Simulation summary

According to r2SCAN, CaSn (No. 63) has a small-sphere absorption in water over the 400–700 nm range of 13 μm²/μm³ and a small-sphere absorption in water over the 700–1350 nm range of 4.4 μm²/μm³.
According to r2SCAN, Ba4CdRe2O12 (R3m) has an enthalpy of formation of -2.43 eV/atom.